Computed values

TiTaWPt in P4mm by MACE-MPA-0 (machine-learned potential) -> B_0 216 GPa
NbSi in Cmcm by r2SCAN -> DOS within ~0.2 eV of E_F 0.509 states/eV per atom, average electron speed at the Fermi level 5.481 10⁵ m/s, intraband plasma frequency ω_p (isotropic average) 5.518 eV, directionally averaged resistivity–mean free path product 10.04 10⁻¹⁶ Ω m²
ZrHfS2Te2 in P-3m1, No. 164, biaxial ε_∥ = +1%, (0001) plane by r2SCAN+rVV10 (remark: without LO-TO splitting) -> highest phonon wavenumber at q = 0 (without LO–TO splitting) 306 cm^-1
CuPt2Co in Pmmm, No. 47 by r2SCAN -> DOS within ~0.2 eV of E_F 0.572 states/eV per atom, average electron speed at the Fermi level 5.092 10⁵ m/s, DOS spin polarization near E_F -43.59 %, Voigt–Reuss–Hill shear modulus 83.65 GPa, Young's modulus E in the Hill approximation 222.4 GPa, largest single-site spin moment (m_max) 2.246 μ_B
V5Hf in P-3m1, No. 164 by HSE06 -> average volume per atom 14.6 A^3/atom
AlLaCO in P6_3mc, No. 186 by vdW-DF2 -> calculated minimum direct band gap 1.648 eV
PtMn3B2 in Fmm2 by r2SCAN (remark: without LO-TO splitting) -> highest phonon wavenumber at q = 0 (without LO–TO splitting) 482 cm^-1
HfSSe in P3m1, No. 156, +2% biaxial strain in (0001), no Poisson relaxation by r2SCAN+D3(BJ) -> mean nearest-neighbour distance 2.611 Å, shortest S–X distance (X in the first shell) 2.559 Å, longest S bond length in the first coordination shell 2.572 Å
rhombohedral indium monoselenide by PET-OMat-S+D3(BJ) (machine-learned potential) -> average volume per atom 29.3 A^3/atom
AgSrSi in P6_3/mmc, No. 194 by PBEsol -> elastic modulus C33 67.91 GPa, elastic modulus C44 28.10 GPa, intraband plasma frequency ω_p (isotropic average) 4.643 eV, in-plane Drude plasma frequency 5.588 eV, unscreened plasma frequency along c 1.495 eV, directionally averaged resistivity–mean free path product 13.84 10⁻¹⁶ Ω m²
Ti4Zr4SiGe3 in I4mm, No. 107 by N12-SX -> calculated E_g 0.00 eV
AlGaB2N4 in Amm2, No. 38, biaxial ε_∥ = -1.5%, (001) plane by PBEsol -> lowest ω_opt(Γ) (< 0 if imaginary) 192.6 cm^-1
Al2In2PSb3 in R3m, No. 160 by r2SCAN -> average volume per atom 29.8 A^3/atom
SrRhZn in Imma by r2SCAN -> DOS within ~0.2 eV of E_F 0.438 states/eV per atom, intraband plasma frequency ω_p (isotropic average) 3.354 eV, directionally averaged resistivity–mean free path product 21.23 10⁻¹⁶ Ω m²
Na2H2I3Br in Fmm2, No. 42 by r2SCAN -> calculated minimum direct band gap 3.786 eV
Hf2ZrN in Cmmm, +2.4% uniaxial strain along [010] by PBEsol -> average volume per atom 17.4 A^3/atom
InB4PSbAs3 in P1, No. 1 by optB86b-vdW (remark: doubtful: it includes the strain energy of another functional's geometry) -> E_mix (ref. InB4PSb4 and InB4PAs4, both I-4) 18.02 meV atom⁻¹
In2V4CO in P-3m1, No. 164 by SOGGA -> E_form -0.64 eV per atom
PbHgS2 in Cm, No. 8 by HSE06 -> E_form -0.30 eV per atom
In3CdSr2 in Cm, No. 8 by PBEsol -> E_form -0.48 eV per atom
PtZn3 in Pmm2 by PET-OMAD-S (machine-learned potential) -> average volume per atom 13.9 A^3/atom
AuAg3Se2 in R-3c, No. 167 by r2SCAN (remark: doubtful) -> mean clamped-ion dielectric constant 12.28, n_avg (long-wavelength limit, mean over directions) 3.505
SnLa2Ge in Pm, No. 6 by r2SCAN -> crystallographic density D_x 6.553 g/cm^3, mean nearest-neighbour distance 3.046 Å, average distance from Sn to its 9 nearest neighbors 3.237 Å, average distance from Ge to its 9 nearest neighbors 3.231 Å
Ga3AlPAs3 in Pmm2 by PBEsol (remark: doubtful) -> static dielectric constant κ 13.9